| Formula | Symmetry | Case | Theory | Remark | Result |
|---|---|---|---|---|---|
| Al5NiTi | Cm | - | PBEsol | - | density of states within about 0.4 eV of the Fermi level 0.531 states/eV per atom |
| Sc2O2ClBr | - | Te substituting for Br in a sheet, 1 in 4 | HSE06 | doubtful | electron affinity 5.7 eV |
| Ca2CoIn8 | P4/mmm | - | r2SCAN | - | lattice constant a 4.593 Å; lattice constant c 12.27 Å |
| (010)-oriented ordered In0.5Ga0.5N surface | Pmc2_1 | 11.6 Å slab | BEEF-vdW | - | ionization energy 5.1 eV |
| RbCaSb | P4/nmm | (100) surface, 8.0 Å film | r2SCAN | - | surface energy 0.5 J/m2 |
| Zr2Pd2AlSb | I-42d | (110) surface, 4.4 Å film | r2SCAN | - | surface energy 1.7 J/m2 |
| Se4SiZn2 | I-42d | - | PET-OMAD-S (machine-learned potential) | - | energy of formation -0.4 eV/atom |
| Ba2CaO6Ta | C2/m | - | TPSS | doubtful: it includes the strain energy of another functional's geometry | energy of formation -2.9 eV/atom |
| C5Nb2Ta2Ti | R3m | vanadium at the Nb position (site 2 of 2), site fraction 1/8 | HSE06 | - | density of states within about 0.4 eV of the Fermi level 0.267 states/eV per atom |
| Ru2AgCu3 | Pm | - | HSE06 | - | density of states within about 0.4 eV of the Fermi level 0.612 states/eV per atom |
| Co5Nb | F-43m | Mo_Nb center, site fraction 1/4 | r2SCAN | doubtful | density of states within about 0.4 eV of the Fermi level 1.146 states/eV per atom; spin polarisation near the Fermi level -54.24 %; net spin moment of the cell 29.65 μB; largest spin moment on one atom 1.757 μB |
| TiW | R3 | - | r2SCAN | doubtful: the average over energy may be far from the value at the Fermi level itself, and can even change the other way | density of states within about 0.4 eV of the Fermi level 0.944 states/eV per atom |
| Hf4InN3 | P6_3/mmc | In_Hf[0] center (6-fold site), periodic cell with 48 atoms | r²SCAN+SOC | - | density of states within about 0.4 eV of the Fermi level 0.219 states/eV per atom |
| AgCa2Si3 | Fmmm | Pd_Ag center, site fraction 1/4 | r2SCAN | - | substitution energy -1.4 eV |
| ordered Sr0.5Ca0.5RuO3 | Amm2 | H_O center (site 2 of 4), site fraction 1/18 | r²SCAN+rVV10 | - | density of states within about 0.4 eV of the Fermi level 0.647 states/eV per atom |
| alpha-O8V2Zn3 | - | Te_Zn center (site 1 of 2), site fraction 1/6 | N12 | - | net spin moment of the cell 2.001 μB; largest spin moment on one atom 0.769 μB |